DFT results

hexagonal ZrV₄C₃ in P6₃/mmc, no. 194, P = 5 GPa | DFT-PBEsol | mean density of states in a window of roughly ±0.4 eV centred on EF: 0.673 states/eV per atom